DFT results

| Crystal | Space group | Case | lab value | Method | Remark | E_vac − E_CBM [eV] |
|---|---|---|---|---|---|---|
| Rh2O3(II)-type Ga2O3 (0 1 0) | - | 7.5 Å film | Ga2O3 (C2/m): electron affinity = 4 eV | DFT (LDA) | - | 5.9 |
| SrAl2As2 | P63/mmc | (11-20) surface, 4.0 Å film | - | hybrid DFT (HSE06) | - | 2.5 |
| GaAlNAs (1 1 0) | Pmn21 | 12.6 Å film | - | DFT (r2SCAN) | - | 5.1 |
| AgBSe2 | - | (110) thin film, about 8 Å thick (on the ordered crystal's own axes), with Te for the outermost Se | - | hybrid DFT (HSE06) | - | 3.6 |
| In2Ga4Te5Se | - | neutral V_{Te} (site 5 of 5) in a sheet, 36-atom cell | - | DFT (LDA) | doubtful | 4.1 |
| VAlO3 | P21/m | (100) surface, 9.8 Å film | - | r2SCAN+D3(BJ)-ATM | not the ground state | 4.1 |
| 2H-BaNiO3 (11-20) | P63/mmc | 8.4 Å film | - | DFT-PBEsol | - | 4.4 |
| α-PbO2-type MgF2 (0 1 0) | - | 11.1 Å film | - | sX-LDA | - | 2.1 |
| RaAs2O6 (10-11) | P-31m | 3.5 Å film | - | DFT-PBEsol | - | 3.0 |
| Cd5SSe4 | I-4 | (100) surface, 19.1 Å film | - | hybrid DFT (HSE06) | - | 4.9 |
| Rb2PdI6 | I4/m | (101) surface, 19.0 Å film | - | DFT (LDA) | - | 5.4 |
| CdZn2Te3 (1 0 0) | Cmc21 | 19.7 Å film | - | GAM | - | 3.7 |